formula & symmetry & case & functional & remark & result \\
\hline
reactant complex for gas-phase abstraction from Al(CH3)3 by atomic chlorine to give Al(CH2)(CH3)2 and HCl & - & multiplicity = 2 & ωB97M-V//ωB97X-D3(BJ) & not checked against measurements & H_rel (298 K, separated reactants as zero) -194.1 kJ/mol \\
gas-phase dissociation Si(vinyl)4 → Si(vinyl)3 + C2H3 & - & - & PBE0-D3(BJ)//ωB97X-D3(BJ) & not checked against measurements & 0 K bond dissociation energy 3.87 eV \\
2H-Se2W & - & carbon replacing selenium (C_Se) & r²SCAN+rVV10 & - & number of unpaired electrons in the 0 charge state 0.0; number of unpaired electrons in the -1 charge state 1; μ_C in the PAW sphere at defect charge state q = -1 0.23 μB \\
monoclinic HfO4Zr & Pc & zirconium-site vacancy (V_Zr), net spin moment: 0 μB for charge -2, 1 μB for charge -3, metastable defect configuration for charge -3 & HSE06 hybrid DFT & a lower electronic state was found; one charge is never the lowest (negative U); one vibration describes it poorly; the host also self-traps holes; from an extrapolated curve; such barriers missed their lab check, and real ones can be far lower & Marcus barrier for valence-band hole capture by the -3 charge state 0.14 eV \\
bare α-Al2O3(0001) & - & C atom (bonded to H, C and N; C-C 1.37 Å, C-N 1.37 Å) of intact adsorbed pyrrole, coverage 0.73 per nm² & HSE06 ΔSCF on r²SCAN+rVV10 geometries & - & C 1s core-level binding energy (CLBE, from the surface's pre-adsorption vacuum level, aligned to one measured peak) 290.78 eV \\
the reaction CHCHCHCHC* → CHCHC* + C2H2* on Mo(321) & - & - & harmonic transition-state theory on RPBE//rev-vdW-DF2 & - & log10 of the forward rate coefficient in s⁻¹ at 200 °C 5.9; log10 of the forward rate coefficient in s⁻¹ at 300 °C 7.2; log10 of the forward rate coefficient in s⁻¹ at 400 °C 8.1; base-10 logarithm of the per-site reverse rate constant in s⁻¹ at 300 °C and unit coverages -1.1 \\
amorphous In-Ga-Zn oxide (In:Ga:Zn = 10:1:1) & - & In atom (bonded to 6 O at 2.05 to 2.27 Å), defect-free, quenched sample 2 & r²SCAN with semicore states & such values missed their lab check, which had only other elements; a learned potential made the glass & ¹¹⁵In NQCC (C_Q) 111 MHz \\
low-density amorphous structure of InGaZnO4 at 4.75 grams per cubic centimetre & - & O atom (neighbours Ga at 1.84 Å (which has 3 O), In at 2.12 Å (5 O), In at 2.13 Å (6 O); 2.94 Å from the defect) at an O vacancy (charge 0; the missing O was bonded to 2 Ga and 1 Zn; nearest metals Zn at 1.3 Å, Ga at 1.6 Å, Ga at 1.7 Å, Ga at 3.5 Å and In at 3.8 Å) & r²SCAN with a full core hole & such values missed their lab check; a learned potential made the glass & ΔE_onset (O K-edge XAS, relative to the same atom without the defect) -0.38 eV; O K-edge absorption centroid shift relative to the same atom without the defect 0.16 eV \\
isolated neutral Li–Mn atom pair & - & lowest state found, impact parameter b = 0, vs. E_cm & scalar-relativistic MP2 & not checked against measurements; less sure, as one determinant describes the pair poorly & minimum internuclear distance at a collision energy of 3 eV 1.665 Å \\
cubic GaSb & - & boron replacing antimony (B_Sb), q = -2, without phonon-carrier scattering & r²SCAN + T-matrix and Boltzmann transport & this method missed its lab check on dopants that give free carriers; the defect's scattering is probably a little low & critical defect density n_c for a 10% loss of lattice thermal conductivity (LTC) at 300 K 1.4e+19 cm^-3; critical defect density n_c for a 50% loss of lattice thermal conductivity (LTC) at 300 K 1.9e+20 cm^-3 \\
unsupported (001) nanosheet comprising 6 cationic layers of t-ZrO2 (P42/nmc) & - & indices based on a 3.6 × 3.6 × 5.2 Å unit cell, F substituted for 2 O per 26 Å² on each face, 2 F per O removed & HSE06 on r²SCAN+rVV10 geometries & not checked against measurements & ΔE_bulk of the parent phase relative to the m-phase (P21/c) 95.3 meV per cation \\
O2Si & - & recoiling Si atom, α-quartz structure, bonded to 4 O, 180-atom cell at 0 K, kicked about 3° off the line of one of its bonds, away from that neighbour, 66° from pointing at a bonded neighbour, 68° from the c axis, on a line that passes 1.4 Å from the Si atom 4.7 Å ahead, one trajectory after a recoil of 39.1 eV & r²SCAN molecular dynamics & - & number of O lattice sites left unoccupied 0.00; number of Si lattice sites left unoccupied 1; number of displaced atoms remaining (interstitial, off-site or antisite) 10; number of same-species replacements 0.00; distance between the initial and final positions of the primary knock-on atom (PKA) 3.8 Å \\
a-HfO2 between ruthenium (0001) contacts & - & O atom (bonded to 4 Hf at 2.11 to 2.27 Å; 3.3 Å into the amorphous HfO2 from the electrode's outer plane) in a stack & PBEsol ΔSCF on r²SCAN geometries & atoms' shifts narrowly missed their lab check; one small model of the interface; the stack has a lower, rebuilt form; the oxide's binding energies are probably too high & O 1s CEBE (zero at E_F, scale calibrated to one measured line) 530.59 eV \\
CH3C(O)CHC(CH2)O/IrSi(011), Si-terminated, axes b < a < c & - & - & optB88-vdW//rev-vdW-DF2 & the same calculation in rev-vdW-DF2 missed its lab check & E_form (ref. CH4(g), H2O(g), H2(g)) 3.55 eV \\
B2* → 2 B* on Al/Rh-terminated RhAl(110) & - & - & optB88-vdW//rev-vdW-DF2 & the same calculation in rev-vdW-DF2 missed its lab check; the barrier may be too low, as DFT didn't follow the whole path & activation energy from the adsorbed reactant 0.85 eV \\
amorphous carbon-doped silicon oxide (SiCOH) with a methyl/Si molar ratio of one third (represented by Si30C10O55H30) & - & reaction Si-O + NH3 → Si-NH2 + H-O of one molecule with one Si-O bond, at the bond giving the lowest saddle point located & PBE0-D3(BJ) on r²SCAN+rVV10 geometries & barely checked against measurements; the glass is a bond-switching model; probably about 0.2 eV too low, to judge by coupled cluster on molecules & activation energy relative to the molecule's lowest-energy state next to the bond 0.98 eV \\
amorphous oxide of In and Ga in the atomic ratio 1:5 & - & Ga atom (with a share of the trapped electrons; neighbours O at 1.86, 1.88 and 1.89 Å; nearest metal Ga at 2.56 Å; 1.65 Å from the defect) at an O vacancy (charge 0; the missing O was bonded to 4 Ga; nearest metals Ga at 1.3 Å, Ga at 1.6 Å, Ga at 2.3 Å, Ga at 2.3 Å and Ga at 3.4 Å) & HSE06 on r²SCAN geometries & such values missed their lab check; a learned potential made the glass & ⁷¹Ga quadrupole coupling C_Q (eQV_zz/h) 9.7 MHz; EFG tensor asymmetry 0.34 \\
beta-N4Si3 & - & carbon replacing silicon adjacent to carbon replacing nitrogen (C_Si–C_N), charge +2, spin 1/2, on the N site with 3 Si at a mean 1.73 Å, about Cs symmetry, nucleus: N with 1 C at 1.36 Å and 2 Si at 1.80 to 1.86 Å, 2.4 Å from the atom with the most spin, mean of 2 alike & HSE06 hybrid DFT & - & p-orbital spin population in the atom's PAW sphere 0.014 electrons \\
the gas-phase reaction HfCp2Cl2 → HfCp2Cl + Cl & - & - & r²SCAN+rVV10//PBE0-D3(BJ) & not checked against measurements & molar reaction enthalpy at 298 K 447.7 kJ/mol \\
one Mo atom on free-standing pristine monolayer h-BN & - & - & r²SCAN+rVV10 & not checked against measurements; assumes that the spin changes freely & penetration barrier through the sheet from the landing site 5.81 eV \\
gaseous n-C5H12 & - & name: pentane & ωB97M-V without VV10//ωB97X-D3(BJ) & - & total dipole moment 0.09 D; α_iso (static, electronic) 9.89 Å3 \\
amorphous In-Ga-Zn oxide (In:Ga:Zn = 4:1:1) & - & O atom (bonded to 4 In; 3.50 Å from the defect) at interstitial H (charge -1; as a hydroxyl; nearest metals In at 2.6 Å, In at 2.6 Å, Zn at 2.7 Å, In at 2.8 Å and In at 2.8 Å) & HSE06 on r²SCAN geometries & such values missed their lab check; a learned potential made the glass; metals trap two of the electrons, and in HSE06 such forms are almost never as stable as charge +1; the sign means little, as η is near 1 & nuclear quadrupole coupling constant C_Q of ¹⁷O -2.78 MHz \\
decomposition of surface-bound CH3C(CH)CC(CH)CH3 to surface-bound CH3C(C)CC(CH)CH3 and hydrogen adatom on Ru(10-11) & - & - & r²SCAN+rVV10//rev-vdW-DF2 & not checked against measurements & surface reaction energy ΔE, each adsorbate in its own cell -0.34 eV \\
hexagonal LaNiSb & P63/mmc & relaxed using the r2SCAN functional & HSE06 hybrid DFT & - & ρ₀λ product along a (constant mean free path approximation) 41.0 ×10⁻¹⁶ Ω m²; ρ₀λ product along c (constant mean free path approximation) 99.7 ×10⁻¹⁶ Ω m²; constant-mean-free-path ρλ (harmonic mean over the three principal axes) 51.1 ×10⁻¹⁶ Ω m² \\